Crystal; Symmetry; System; Theory; Remark; Result
a-Ga-Zn-O (cation ratio Ga:Zn = 1:1); -; "O atom (of a hydroxyl; neighbours Ga at 1.85 Å (which has 4 O), Zn at 1.97 Å (4 O); H at 0.984 Å; 0.98 Å from the defect) at interstitial H (charge +1; as a hydroxyl; nearest metals Ga at 2.4 Å, Zn at 2.5 Å, Ga at 2.6 Å, Zn at 3.1 Å and Zn at 3.1 Å), 1 eV smearing, energy calibration from the experimental ZnO peak position"; LAK with a full core hole on r2SCAN geometries; "such values missed their lab check; a learned potential made the glass; includes a lasting rearrangement of the glass"; "O K-edge onset energy (σ = 0.25 Mb) 533.81 eV; E_centroid (O K-edge XAS, 528–548 eV) 539.68 eV; photon energy hν of the single maximum in the O K-edge photoabsorption cross-section 538.8 eV"
hydroxylated (-111) surface of monoclinic HfO2 with 2.3 terminal and 2.3 bridging OH groups per nm²; -; "In atom (in C2H6In; bonded to 2 C, and to 2 O of the surface) of the adsorbed product of the step O-H* + InMe3 → O-InMe2* + CH4, surface coverage 0.76 nm⁻²"; PBEsol ΔSCF on r2SCAN+rVV10 geometries; "not checked against measurements; the product may have lower forms"; In 3d5/2 BE shift (ref. In with 3 C neighbors in InMe3 gas) -0.98 eV
diamond cubic Si; Fd-3m; Bi on Si's site next to C on Si's site, net spin 0 μB at charge +1 and 1 μB at charge 0; r2SCAN meta-GGA; -; "mass-weighted structural difference ΔQ = (Σ mi ΔR_i²)^½ between charge states +1 and 0 1.67 amu^½ Å; maximum displacement of any atom between the q = +1 and q = 0 geometries 0.26 Å"
O/W(110) (2×1), 0.5 ML in threefold hollow sites; -; band of the antisymmetric C-H stretch of CH3 bonded to N (3 modes per cell) at the reacting site after the step SiMe3(NMe2) → SiMe3* + NMe2*, lateral cell size 1.1 nm²; DFT (PBEsol); the product may have lower forms; bond length averaged over the stretching bonds 1.106 Å
monolayer NbOCl2 in the NbOI2 structure; -; biaxial strain ε = -2%, relaxation started from a polar configuration; DFT-LDA; "the same calculation in r2SCAN+rVV10 missed its lab check; it has no polar well"; metal polar displacement along the M–O chain axis 0.000 Å
HfS2/CuGaP2Se6 heterostructure (monolayer on polar monolayer); -; polar layer strained into a √3×√3 on 1×1 coincidence cell at 30° rotation, with both its copper side and its dipole facing HfS2; rev-vdW-DF2; "not checked against measurements; sensitive to the choice of valence shells"; "binding energy per area between adjacent layers 19.71 meV/Å²; interlayer distance between facing atomic planes 3.100 Å"
hafnon (hafnium silicate); -; aluminum-nitrogen pair (Al_Si–N_O), charge +3, spin 1/2, about C1 symmetry, nucleus: O with 1 N at 1.16 Å and 2 Hf at 2.41 to 2.64 Å, 1.16 Å from the atom with the most spin; HSE06 hybrid DFT; -; "¹⁷O principal hyperfine coupling constant (smallest in magnitude) 27.1 MHz; ¹⁷O HFC principal value Aii (second largest in magnitude) 40.4 MHz; oxygen-17 hyperfine interaction tensor eigenvalue farthest from zero -104 MHz; core-polarization contribution to the ¹⁷O isotropic hyperfine coupling constant 32.0 MHz"
wurtzite aluminum nitride; -; zinc-zinc pair (Zn_Al–Zn_Al), charge -1, spin 1/2, about Cs symmetry, nucleus: N with 2 Al at 1.86 Å and 2 Zn at 2.03 to 2.10 Å, with the most spin; PBEsol on HSE06 geometries; -; "¹⁴N Fermi contact hyperfine constant 10.2 MHz; ¹⁴N dipolar HFCC A_dip (A∥ = A_iso + 2A_dip) 19.2 MHz; CQ(¹⁴N) 3.84 MHz; integrated spin magnetization in the atom's Voronoi volume 0.405 electrons"
(Li, P) co-doped layered hexagonal GaN with 12.5% Li and 12.5% P on the cation sites, layers held flat; -; fully relaxed Ga36Li6P6N48 supercell, one special quasi-random structure; HSE06 on r2SCAN+rVV10 geometries; not checked against measurements; "valence-band maximum relative to that of the wurtzite phase, aligned at the anions 0.16 eV; ΔCBM vs. wurtzite, anion alignment -0.49 eV"
wurtzite Al0.67Sc0.33N(0001) film sandwiched between two W(110) electrodes under short-circuit boundary conditions; -; 8 cation planes thick, ordered alloy with zigzag chains of the rarer cation, bcc W strained to fit the film, abrupt single-domain model, with 1 N added for each outermost cation at its top interface; TASK on r2SCAN+rVV10 geometries; "not checked against measurements; an electrode reconstructed; such voltages were far off in lab checks, mostly with the wrong sign"; built-in voltage Vbi (top minus bottom electron barrier, D = 0) 1.14 V
Zr–N bond scission by HF(aq) in the ZrF3-NH2 cluster model of an oxidized Zr nitride surface; -; 3 additional explicit water molecules, 1 M etchant, pathway in which the metal first binds the incoming group; LC-ωPBE-D3(BJ)/SMD//B3LYP-D4; "this method missed its lab check; the metal has fewer neighbors than in many solids, so may react far more easily than its film; the metal may hold too few waters; ωB97M-V's barriers on metals are below measured ones"; "Gibbs free energy of activation ΔG‡ at 25 °C for the greatest climb from the reactants or any previously reached minimum 46.3 kJ mol⁻¹; decadic logarithm of the Eyring–Polanyi rate per bond in s⁻¹ at 25 °C with etchant at 1 mol dm⁻³ 4.7"
amorphous In-Ga-Zn oxide (In:Ga:Zn = 1:4:1); -; "Ga atom (bonded to 4 O; 3.54 Å from the defect) at an O vacancy with one H 2.6 Å away (charge -1; as H on metal; the missing O was bonded to 1 In and 2 Ga; the metals nearest to the vacant site are Ga at 1.4 Å, In at 1.9 Å, Ga at 2.1 Å, Zn at 3.1 Å and Ga at 3.4 Å)"; LAK on r2SCAN geometries; "such values missed their lab check; a learned potential made the glass; metals trap two of the electrons, and in HSE06 such forms are almost never as stable as charge +1"; gallium-71 quadrupolar coupling C_Q -18.4 MHz